low-cristobalite SiO2(101) surface with 4.9 Cl per 100 Å², etch step (*O)SiCl3 + HCl(g) → *OH + SiCl4(g) (HCl breaking the last Si-O back bond; once the site has reacted with 2 HCl), in-plane cell area of 1.63 nm² by HSE06-D3(BJ)//r2SCAN+rVV10 with a ωB97M-V cluster correction (remark: not checked against measurements) => E_ads of the reactant (negative if bound) -0.22 eV, energy of the separated products relative to the separated reactants 0.60 eV, reaction energy from separated reactants to adsorbed products 0.10 eV, desorption energy of the gas-phase product 0.50 eV
cyclo[CCH2CHCHCCH2CHCH] adsorbed on Rh(100) by RPBE//rev-vdW-DF2 (remark: the same calculation in rev-vdW-DF2 missed its lab check) => formation energy w.r.t. CH4(g) + H2(g) 9.72 eV
Si4O5N2 (amorphous), one H2 molecule, at one cell's bottleneck, in a ring of 7 Si, 4 N and 3 O atoms, centred 2.22 Å from the nearest atom of the undisturbed glass, closest contact H to O 2.25 Å by PBE0-D3(BJ) on r2SCAN+rVV10 geometries (remark: not checked against measurements; a learned potential made the glass) => activation energy of permeability (peak of the lowest-barrier path across the glass, gas-phase reference) 0.20 eV, overall diffusion barrier along the optimal minimum-energy path (MEP) through the glass, referenced to the lowest-energy site 0.34 eV
the gas-phase dissociative electron attachment e⁻ + HfCl2(NEtMe) → HfCl2 + NEtMe⁻ by CCSD(T)//ωB97X-D3(BJ) (remark: not checked against measurements; spin-contaminated) => thermochemical threshold at 0 K 3.46 eV
ordered Hf0.5Zr0.5O2 (#7), F–Y defect pair (F_O–Y_Hf), polar orthorhombic phase, Hf and Zr in alternate (001) planes, charge +1, spin 1/2, on the O site with 2 Hf and 1 Zr at a mean 2.11 Å, about C1 symmetry, nucleus: Zr with 7 O at 2.05 to 2.24 Å, 2.17 Å from the atom with the most spin by PBEsol on HSE06 geometries (remark: a lower, rearranged state exists; the isotropic part is numerically unsure by about 3 MHz; the isotropic part lacks core polarization) => ⁹¹Zr isotropic hyperfine coupling constant 8.64 MHz
rutile (titania), Hg-for-Ti substitution, in the q = -2 charge state by DFT-r2SCAN (remark: such values missed their lab check) => O 1s binding-energy shift from the defect-free crystal in the initial-state approximation (average of 2 atoms 2.1 Å from the defect center) 0.16 eV, O 1s binding-energy shift from the defect-free crystal in the initial-state approximation (average of 4 atoms 2.3 Å from the defect center) -0.14 eV, initial-state shift in O 1s core-electron binding energy (ΔCEBE) from its perfect-crystal value, for a single atom 3.4 Å from the defect center 0.08 eV, O 1s binding-energy shift from the defect-free crystal in the initial-state approximation (average of 3 atoms 3.5 Å from the defect center) 0.08 eV
amorphous gallium zinc oxide with an atomic Ga:Zn ratio of 5:1, O atom (bonded to 3 Ga at 1.85 to 1.91 Å) (the lower in coupling of 2 such), defect-free quenched configuration #5 by DFT-r2SCAN (remark: such values missed their lab check; a learned potential made the glass) => ¹⁷O C_Q 5.70 MHz, quadrupolar asymmetry 0.33
TiB2 (P6/mmm), AlB2-type structure, in tension along [10-10], other stresses relaxed by DFT-r2SCAN => strain energy at 15% tensile strain 273.9 meV atom⁻¹, strain energy at 16.2% tensile strain 308.3 meV atom⁻¹, strain energy at 17.5% tensile strain 342.0 meV atom⁻¹
shorted Rh(110)/t-Hf0.5Zr0.5O2(100) (P42/nmc)/Rh(110) capacitor, 8 cation planes thick, ordered alloy, clamped to the polar phase's lattice, pseudocubic indices, fourfold axis in the plane along the polar phase's long axis, fcc Rh strained to fit the film, abrupt single-domain model, at the narrower of its two interfaces by r2SCAN+rVV10 (remark: not checked against measurements; the film didn't stay uniform, so its phase and any polarization are only the starting ones; the film reconstructed here) => number of contacts from film Hf to electrode Rh, normalized by interface area 8.8 per nm², closest Hf(film)···Rh(electrode) contact 3.00 Å, average Hf–Rh contact length (Hf in the film, Rh in the electrode) 3.35 Å
reaction H2* + Cl* → HCl* + H* on Si-terminated Mo3Si(110) precovered with 8.9 Cl per nm², A = 1.35 nm² by RPBE//rev-vdW-DF2 (remark: the layer rearranges into a higher form than its reference, and a lower one may exist; the barrier may be too low, as DFT didn't follow the whole path) => Ea relative to separately adsorbed reactants 1.14 eV, activation energy of the reverse reaction from the separately adsorbed products 2.19 eV
bilayer of α-In2Se3-type In2S3 (fourfold side down) on α-In2Se3-type In2S3 (fourfold side up) in AcBbA AbBcA stacking, under 8 GPa of vertical compressive stress, atomic planes lettered upward, capitals mark anions by DFT (LDA) (remark: not checked against measurements; a layer's own planes slip at some shifts, so it may keep its form only by symmetry) => energy (enthalpy) relative to AcBbA BcCaB stacking 566.97 meV per unit cell, interlayer distance between facing atomic planes 3.024 Å
clean monoclinic ZrO2(-111) surface, Si atom (bonded to 3 Cl and Si) of intact adsorbed Si2Cl6, coverage 0.75 × 10¹⁴ cm⁻² by r2SCAN+rVV10 (remark: at best metastable, as a reacted form is lower) => shortest Si–Cl bond length 2.04 Å, longest Si-Cl bond distance 2.15 Å, bond distance R(Si–Si) 2.36 Å, perpendicular height above the outermost heavy atom of the adsorbate-free substrate 2.6 Å
tetragonal strontium titanium oxide, Zn-for-Ti substitution, net magnetization 1 μB (q = -1), 0 μB (q = -2) by DFT-HSE06 (remark: one charge is never the lowest (negative U); depends on the cell's size; may include a distortion of the host itself) => mass-weighted displacement ΔQ between charge states -1 and -2 3.32 amu^½ Å, largest single-atom relaxation between charge states -1 and -2 0.30 Å
cation-codoped polar orthorhombic ZrO2 containing Ge (3.12% of cation sites) and Ti (3.12% of cation sites), σ = 0, Zr30GeTiO64 SQS (one configuration), homogeneous P reversal through Pbcm, O anions traversing the metal planes by HSE06 on r2SCAN+rVV10 geometries => computed E_gap (at the transition state) 4.82 eV
bilayer of GaSe-type GaInS2 (S-Ga-In-S from the bottom) on GaSe-type GaInS2 (S-In-Ga-S from the bottom) sliding from AbbA BccB to AbbA CaaC stacking, bottom-up stacking notation, uppercase anions by r2SCAN+rVV10 (remark: not checked against measurements; the shear stress is rough) => critical shear stress for interlayer sliding 341 MPa
m-hafnium dioxide, In–Mg defect pair (In_Hf–Mg_Hf), most stable configuration of each charge state by DD-r2SCAN (remark: not checked against measurements) => relaxation volume in charge state -1 with the Fermi level at the valence band maximum 3.8 Å³, ΔV_rel (q = -1, EF = EC) 2.6 Å³, sensitivity of the defect formation energy to biaxial tensile strain in the (001) plane, charge state -1, electron chemical potential at the VBM -46 meV/%, linear coefficient of E_f(ε) for uniaxial stress in the [100] direction, ε > 0 in tension, charge state -1, εF at the VBM -96 meV/%
a-ZrF4, ligand transfer F* + Si(CH3)4 → CH3* + SiF(CH3)3, which hands CH3 to a top Zr atom (originally bonded to 6 F), cell area 1.39 nm² by r2SCAN+rVV10 (remark: one site of one small amorphous model) => Bader charge of the reacting F at the TS -0.81 e, Bader charge of the reacting Zr at the TS 2.80 e, Bader charge of the reacting Si at the TS 2.89 e, Bader charge of the reacting C at the TS -0.55 e
amorphous In-Ga oxide (In:Ga = 1:5), O atom (bonded to 1 In and 2 Ga; 3.41 Å from the defect) at interstitial H (charge -1; as H on metal; nearest metals Ga at 1.6 Å, In at 2.0 Å, In at 3.3 Å, Ga at 3.4 Å and Ga at 3.5 Å) by DFT-r2SCAN (remark: such values missed their lab check; a learned potential made the glass; usually not the lowest form at this charge) => ¹⁷O C_Q 6.42 MHz, quadrupolar asymmetry 0.22
ruthenium oxide (RuO2) (#136), interstitial F, 1 bar F2 atmosphere, in the absence of compound formation by RPBE on rescaled r2SCAN geometries (remark: not checked against measurements; run without spin, though r2SCAN would give the crystal moments) => log10 of the equilibrium concentration of dissolved F in atoms per host atom at 100 °C -34.7, log10 of the equilibrium concentration of dissolved F in atoms per host atom at 400 °C -20.9, log10 of the equilibrium concentration of dissolved F in atoms per host atom at 800 °C -14.4
amorphous Ga-Zn oxide (Ga:Zn = 1:5), Zn atom (bonded to 4 O at 1.91 to 2.08 Å) (the lower in coupling of 2 such), defect-free, quenched sample 4 by DFT-r2SCAN (remark: such values missed their lab check; a learned potential made the glass) => ⁶⁷Zn C_Q 24.2 MHz, quadrupolar asymmetry 0.74
amorphous 2:3:1 indium-gallium-zinc oxide, O atom (bonded to 1 In and 3 Ga; 3.21 Å from the defect) at an O vacancy (charge 0; the missing O was bonded to 1 In, 2 Ga and 1 Zn; nearest metals In at 1.6 Å, Ga at 1.7 Å, Ga at 2.3 Å, Zn at 2.8 Å and Ga at 3.4 Å) by DFT-r2SCAN (remark: not checked against measurements; a learned potential made the glass; with the core hole its sign may differ) => initial-state ΔBE(O 1s) vs. the O mean in the defect-free film 0.12 eV, initial-state O 1s core-level binding energy shift relative to the same atom in the defect-free structure -0.18 eV
beta-trisilicon tetranitride (#176), C–vacancy defect pair (C_Si–Va_N), N site surrounded by 3 Si atoms averaging 1.73 Å away, m_tot(q = +2) = 1 μB, m_tot(q = +1) = 0 μB by DFT-r2SCAN (remark: one charge is never the lowest (negative U); one charge would lose its carrier to a band; from an extrapolated curve; such values missed their lab check) => ΔE_rel at q = +2, initial geometry q = +1 1.30 eV, Huang–Rhys factor S for relaxation in charge state +2 from the geometry of charge state +1 34
gaseous Ni(CNMe), name: (methyl isocyanide)nickel by G0W0@ωB97X-D3(BJ)//ωB97X-D3(BJ) (remark: not checked against measurements) => ionisation energy of occupied level 1, counted from the highest, degenerate levels grouped 6.0 eV, ionisation energy of occupied level 2, counted from the highest, degenerate levels grouped 6.0 eV, ionisation energy of occupied level 3, counted from the highest, degenerate levels grouped 6.6 eV, ionisation energy of occupied level 4, counted from the highest, degenerate levels grouped 12.2 eV, ionisation energy of occupied level 5, counted from the highest, degenerate levels grouped 13.6 eV, ionisation energy of occupied level 6, counted from the highest, degenerate levels grouped 16.2 eV
rutile SnO2 (P42/mnm), Cr on Sn's site, charge +1, spin 1/2, about D2h symmetry, nucleus: Sn with 6 O at 2.05 to 2.15 Å, 3.69 Å from the atom with the most spin, mean of 4 alike by DFT-HSE06 (remark: the ground state is unsure) => Voronoi spin population of the atom 0.001 electrons, spin-up minus spin-down s occupation in the atom's PAW sphere 0.001 electrons, p-projected spin magnetization within the atom's PAW sphere 0.001 electrons
hydroxylated α-Al2O3(1-102) substrate with 4.1 × 10¹⁴ terminal and 4.1 × 10¹⁴ bridging OH groups per cm², surface Al atom (bonded to 6 O; 1.7 Å below the adsorbate-free surface's top heavy atom) beside reacted HCl (split into Cl (on Al) and H (on O)), coverage 0.82 × 10¹⁴ cm⁻² by HSE06 ΔSCF on r2SCAN+rVV10 geometries (remark: its lab check passed, but had no case like this; its calibration, in a metal, may not carry over; other products may be lower) => Al 2p3/2 binding energy (referenced to the vacuum level of the adsorbate-free surface, calibrated to one measured line) 79.16 eV
decomposition of NbBr5* to NbBr4* + Br* over silicon-terminated NbSi2(10-12) with preadsorbed niobium (16.9 atoms/nm²), A = 1.53 nm² by optB88-vdW//rev-vdW-DF2 (remark: the same calculation in rev-vdW-DF2 missed its lab check on clean surfaces' barriers; the surface itself rearranges; counts from the reactant's rearranged layer; the layer is metastable; only an estimate, as no saddle converged) => saddle-point energy with respect to the gaseous reactant -6.66 eV
InGaZnO4 (amorphous), reaction Ga-O + CH3OH → Ga-OCH3 + H-O of one molecule with one Ga-O bond, 1.91 Å Ga–O bond, the one site taken for a low TS, attacked Ga neighbours 5 O, leaving O neighbours 2 Ga and 1 In, 104° and 105° to the bond, FS by r2SCAN+rVV10 (remark: a learned potential made the glass; other bonds change too) => internuclear distance r between the attacked gallium and the leaving oxygen 2.64 Å, Ga–O distance (attacked atom to the molecule's O) 2.10 Å, separation of the migrating hydrogen from the molecule-derived oxygen 1.52 Å, O(leaving)–H(transferred) distance 1.00 Å
Pca2₁ Hf0.5Zr0.5O2:C (1.56% anion-site substitution, 1.56% of O sites vacant for charge compensation), σ = 0, Hf16Zr16CO62 SQS (one configuration), homogeneous P reversal through Pbcm, O anions traversing the metal planes by r2SCAN+rVV10 (remark: this method missed its lab check; real films switch at far lower fields) => Ec (intrinsic, max. path slope, forward) 17.2 MV/cm, intrinsic switching field from the maximum slope of the energy path, backward 17.8 MV/cm
diffusion of the pair of substitutional Sn and a vacancy on Si sites along the (114)[1-10] symmetric tilt grain boundary in C11b WSi2 by DFT-PBEsol (remark: not checked against measurements) => ΔEm ([1-10]) 2.92 eV, ΔEm ([22-1]) 3.67 eV
4H-SiC(0001) with a single hydrogen atom chemisorbed on each first-layer Si atom, etch step (*C)3Si• + PF5(g) → (*C)3SiF + PF4(g) (the dangling bond taking F from PF5), in-plane cell area of 0.98 nm² by HSE06-D3(BJ)//r2SCAN+rVV10 with a ωB97M-V cluster correction (remark: r2SCAN+rVV10 missed its lab check on barriers; on the hexagonally stacked one of this polytype's two terraces; semilocal DFT tends to lower or remove radicals' barriers) => Ea (from the adsorbed state) 0.96 eV, E(TS) − E(separated reactants) 0.73 eV, transition-state energy relative to the adsorbed products 2.18 eV, ΔE_overall (maximum of later-state minus earlier-state energy, incl. desorption) 0.96 eV
Al(N(CH3)2)Cl bound to the mixed Al–Ru termination of RuAl(110) by r2SCAN+rVV10//rev-vdW-DF2 (remark: the same calculation in rev-vdW-DF2 missed its lab check; the slab's lower magnetic state isn't used) => formation energy with Al(s), CH4(g), NH3(g), HCl(g) and H2(g) as reference species -1.65 eV
amorphous TiSi2O6, one CO molecule by PBE0-D3(BJ) on r2SCAN+rVV10 geometries (remark: not checked against measurements; a learned potential made the glass; in some cells counted from a lower form of the glass) => median percolation barrier for diffusion through 5 glass cells, each measured from its deepest site 1.41 eV